{"formula": "BaSrCuAsO", "sg": "Cm", "xc": "HSE06 hybrid DFT", "remark": "doubtful: a label or description may not fit the structure that was computed", "ΔE relative to the Pm ordered structure (57% unlike pairs) [meV/atom]": 4.243}
{"formula": "ordered Sr0.8Ca0.2Te", "sg": "R-3m, rhombohedral", "case": "on the lattice of Ba4CaTe5", "xc": "r2SCAN meta-GGA", "mean nearest-neighbour distance [Å]": 3.454, "⟨dNN⟩ (Sr site, 6-fold coordination) [Å]": 3.485}
{"formula": "Ca4Sn2S3O5", "sg": "Pm", "xc": "HSE06 hybrid DFT", "calculated Eg (direct) [eV]": 1.906}
{"formula": "NiGe3S4", "sg": "Pmmm", "xc": "DFT (PBEsol)", "density [g/cm^3]": 4.985, "mean nearest-neighbour distance [Å]": 2.493, "lattice parameter along the a axis [Å]": 3.612, "b [Å]": 5.149, "unit-cell edge length c [Å]": 7.250, "⟨dNN⟩ (Ni site, 6-fold coordination) [Å]": 2.463}
{"formula": "Pd3MnTi4", "sg": "P4/mmm, tetragonal", "xc": "DFT (PBEsol)", "bulk modulus K [GPa]": 178}
{"formula": "SnPb7S6Se2", "sg": "P2/m, monoclinic", "xc": "MACE-MPA-0 (machine-learned potential)", "bulk modulus K [GPa]": 48}
{"formula": "Kr", "sg": "Fm-3m, cubic", "xc": "SCAN", "remark": "doubtful", "orientationally averaged effective hole mass (harmonic average) [m₀]": 2.797}
{"formula": "MgCd3Zn2S6", "sg": "P3m1", "xc": "DFT (PBEsol)", "remark": "without LO-TO splitting", "top zone-centre optical mode [1/cm]": 381}
{"formula": "MnNF", "sg": "Pmn2_1, orthorhombic", "case": "at 4 GPa", "xc": "PBEsol+U", "maximum atom-resolved spin moment [Bohr magnetons]": 2.821}
{"formula": "Mg4Ag2Au4InGa", "sg": "P2/m", "xc": "HSE06 hybrid DFT", "calculated bandgap energy [eV]": 0.0}
{"formula": "GaAlSr6O2", "sg": "I4/mmm, tetragonal", "xc": "BEEF-vdW", "DOS within ~0.4 eV of EF [states/eV per atom]": 0.692}
{"formula": "Zr3Fe2Co", "sg": "P4/mmm", "xc": "DFT (PBEsol)", "remark": "without LO-TO splitting", "top zone-centre optical mode [1/cm]": 237}